First-principles data

r2SCAN+U gives Co3FrO6 (C2/m, #12) a calculated E_g^dir of 1.74 eV and a calculated energy gap including spin-orbit interaction of 1.67 eV.
HSE gives PaSrK2Se4 (P2/m, #10) a calculated E_g^dir of 2.30 eV.